First-principles data

Q: What does DFT (PBE) give for CaReH9 (P63/mmc)?
A: The V/N is 8.4 Å³/atom.